According to TASK, NiGeO3 (R-3) has a magnetic moment of 0.40 Bohr magnetons per atom. At the HSE level, Mo1 Ni1 (P4/nmm) shows a DOS within ~0.2 eV of EF of 0.783 states/eV per atom and a mean magnitude of the group velocity on the Fermi surface of 2.630 10⁵ m/s. At the MS2 level, Cs3 H1 O4 S1 (P4̄3m) shows a heat of formation of -1.57 eV atom⁻¹. According to PET-OMAD-S (machine-learned potential), Ba1 P1 Rb1 (F4̄3m) has a min. optical phonon freq. at Γ (imag. as negative) of 92.10 1/cm. At the PBEsol+D3(BJ) level, Ca1 O3 Sr2 (P3̄m1) shows a calculated Eg of 3.37 eV. According to vdW-DF2, Ag2 Pb1 Se2 (P3̄m1) has a Voigt–Reuss–Hill shear modulus of 12.63 GPa, a modulus of elasticity (Hill average) of 34.39 GPa, a C11 of 57.77 GPa, a C12 of 31.47 GPa and a C13 of 32.75 GPa. At the PET-MAD-S 1.6+D3(BJ) (machine-learned potential) level, O4 Sr1 Y2 (Fd3̄m) shows a bulk elastic modulus of 113 GPa. At the r²SCAN level, Cs3KH4 (Cmmm) shows a crystal density of 3.053 g/cm3, a mean NN distance of 3.050 angstrom, a length of lattice vector a of 8.824 angstrom, a unit cell dimension b of 12.44 angstrom, a lattice parameter c of 4.379 angstrom and a mean bond length at the Cs site for 6-fold coordination of 3.148 angstrom. According to DD-r2SCANH, Ca1 I6 Rb1 Sb1 (P312) (+1.5% biaxial strain parallel to (0001)) has a calculated minimum direct band gap of 4.107 eV. At the HSE level, AgSbSn2 (P4/mmm) shows a calculated Eg of 0.00 eV. According to GGA-PBEsol, Sb1 Sc2 Zn1 (Amm2) has a DOS within ~0.2 eV of EF of 0.760 states/eV per atom, a mean magnitude of the group velocity on the Fermi surface of 3.091 10⁵ m/s, a Voigt–Reuss–Hill shear modulus of 44.37 GPa, a modulus of elasticity (Hill average) of 112.7 GPa, an unscreened plasma energy averaged over polarisation directions of 3.136 eV and a directionally averaged resistivity–mean free path product of 16.91 10⁻¹⁶ Ω m². According to PET-OMat-S (machine-learned potential), Al3B2As5 (R3m) (+1.2% biaxial strain in the (10-10) plane) (remark: without LO-TO splitting) has a highest optical phonon frequency at Γ of 644 1/cm. According to GGA-PBEsol, Be4 Se5 Zn1 (R3m) has a bulk elastic modulus of 76 GPa. According to r²SCAN, Ba1 Rb2 S4 Th1 (P2/m) has a static dielectric constant ε0 of 11.8. According to GGA-PBEsol, HgYOSe (C2) has an average high-frequency dielectric constant of 8.328 and a long-wavelength index of refraction (isotropic average) of 2.886. According to r²SCAN, Ca1 Se3 Sn2 (P3̄m1) has a length of lattice vector a of 4.252 angstrom, a lattice parameter c of 10.48 angstrom, a crystal density of 5.204 g/cm3 and a mean NN distance of 2.998 angstrom. According to optB88-vdW, Ag1 Ge1 In2 Sr1 (I4mm) (remark: doubtful: it includes the strain energy of another functional's geometry) has a heat of formation of -0.34 eV atom⁻¹. At the PET-OMat-S+D3(BJ) (machine-learned potential) level, fluorite CeO₂ (-1% biaxial strain parallel to (001)) shows a strain-induced change in total energy of 3.290 meV/atom and a mean in-plane stress σ∥ (positive = tensile) of -3.968 GPa. At the AM05 level, ZrTiNbAu (P4mm) (remark: doubtful: it includes the strain energy of another functional's geometry) shows a heat of formation of -0.27 eV atom⁻¹. When ZnTe (cubic, F-43m) at ambient pressure is measured, the band gap is 2.25 eV (300 K). According to HSE, sphalerite ZnTe (under an applied pressure of 6 GPa) has a calculated minimum direct band gap of 2.760 eV. According to HSE12s, Au2 Ba5 O8 (I4/mmm) has a calculated minimum direct band gap of 3.126 eV. According to GGA-PBEsol, Ga4 O8 Sn1 (C2/m) has a static dielectric constant ε0 of 10.4. At the r²SCAN level, Al4 B1 P5 (R3m) shows a harmonic average of the effective mass of holes over crystal directions of 0.352 mₑ. At the r²SCAN level, Zn2OS (Cm) (remark: without LO-TO splitting) shows a highest optical phonon frequency at Γ of 490 1/cm. Measurements on CoSi (P213) find a Debye temperature of 510 K (calorimetric). At the r²SCAN level, B20 CoSi (P2₁3) shows a vL (polycrystal) of 7.868 km/s, a speed of sound (shear waves, polycrystal) of 4.404 km/s and a Debye temperature derived from elastic moduli of 665.9 K. At the r2SCAN+D3(BJ) level, Ag3 Cd2 (Immm) (-3% [001] uniaxial strain) shows a DOS within ~0.2 eV of EF of 0.267 states/eV per atom. According to vdW-DF-C09, ScAl2N3 (Imm2) has a me* of 0.49 mₑ. According to mBEEF, Ca2 N3 V1 (C2/c) (in the Ca₂NbN₃ lattice) has a calculated minimum direct band gap of 1.060 eV. At the HSE level, Nb5Rh (P2/m) shows a calculated Eg of 0.00 eV. According to GGA-PBEsol, Hg1 Pd2 Pt8 Zn1 (I4/mmm) has a bulk elastic modulus of 238 GPa. At the MACE-MPA-0 (machine-learned potential) level, Ni2 Pd1 Sn4 (R3̄m) shows a volume of 19.8 Å3/atom. At the r²SCAN level, L10 VIr (P4/mmm) (+1% biaxial strain in the (100) plane) (remark: without LO-TO splitting) shows a highest optical phonon frequency at Γ of 234 1/cm.